Simulation summary

compound; system; method; remark; total energy difference with respect to the Pca2_1 ferroelectric film [meV per formula unit]
ZrO2 + 6.25 at.% Ti (cation basis), orthorhombic Pbca, antipolar; clamped to the polar phase's (001) plane at 0% biaxial strain, in its own lowest orientation, one quasi-random Zr30Ti2O64 cell; LDA; not checked against measurements; -10.7
polar Pca2₁ orthorhombic HfO2; clamped to the polar phase's (001) plane at -3% biaxial strain, in its own lowest orientation; LDA; not checked against measurements; -67.6
polar orthorhombic (Pca21) ZrO2 with Ba on 3.12% of the cation sites and compensating vacancies on 1.56% of the O sites; clamped to the polar phase's (111) plane at +2% biaxial strain, in its own lowest orientation, one quasi-random Zr31BaO63 cell; PBEsol; not checked against measurements; 0.0
antipolar orthorhombic (Pbca) Hf0.5Zr0.5O2 with Al on 6.25% of the cation sites and compensating vacancies on 1.56% of the O sites; clamped to the polar phase's (001) plane at 0% biaxial strain, in its own lowest orientation, one quasi-random Hf15Zr15Al2O63 cell; PBEsol; not checked against measurements; 1.6
vacancy-compensated La-doped Hf0.5Zr0.5O2 in the antipolar Pbca structure, 6.25% La on cation sites, 1.56% V_O on O sites; clamped to the polar phase's (001) plane at -1% biaxial strain, in its own lowest orientation, one quasi-random Hf15Zr15La2O63 cell; r2SCAN+rVV10; not checked against measurements; -15.0
vacancy-compensated Mg-doped HfO2 (monoclinic, P21/c) with 3.12% Mg on cation sites and 1.56% vacancies on O sites; clamped to the polar phase's (111) plane at -2% biaxial strain, in its own lowest orientation, one quasi-random Hf31MgO63 cell; r²SCAN; "not checked against measurements; the monoclinic phase is strongly distorted"; -5.8
polar orthorhombic (Pca21) Hf0.5Zr0.5O2; clamped to the polar phase's (111) plane at +1% biaxial strain, in its own lowest orientation, one quasi-random Hf16Zr16O64 cell; r²SCAN; not checked against measurements; 0.0
tetragonal (P42/nmc) HfO2 with Ce on 6.25% of the cation sites; clamped to the polar phase's (111) plane at -1% biaxial strain, in its own lowest orientation, one quasi-random Hf30Ce2O64 cell; HSE06 on r2SCAN+rVV10 geometries; "the same calculation in r2SCAN+rVV10 missed its lab check; the tetragonal cell is distorted, and is tetragonal only on average"; 29.8
Ga-substituted polar orthorhombic Hf0.5Zr0.5O2 with Ga on 6.25% of cation sites and 1.56% of the O sites vacant to compensate it; clamped to the polar phase's (001) plane at 0% biaxial strain, in its own lowest orientation, one quasi-random Hf15Zr15Ga2O63 cell; HSE06 on r2SCAN+rVV10 geometries; not checked against measurements; 0.0
Sc-substituted polar orthorhombic Hf0.5Zr0.5O2 with Sc on 6.25% of cation sites and 1.56% of the O sites vacant to compensate it; clamped to the polar phase's (111) plane at +2% biaxial strain, in its own lowest orientation, one quasi-random Hf15Zr15Sc2O63 cell; HSE06 on r2SCAN+rVV10 geometries; not checked against measurements; 0.0
nonpolar orthorhombic Pbcn polymorph of HfO2 at an Ti cation fraction of 6.25%; clamped to the polar phase's (111) plane at +2% biaxial strain, in its own lowest orientation, one quasi-random Hf30Ti2O64 cell; r²SCAN; not checked against measurements; 2.5
vacancy-compensated Ba-doped HfO2 (monoclinic, P21/c) with 3.12% Ba on cation sites and 1.56% vacancies on O sites; clamped to the polar phase's (001) plane at +2% biaxial strain, in its own lowest orientation, one quasi-random Hf31BaO63 cell; r2SCAN+rVV10; not checked against measurements; -53.7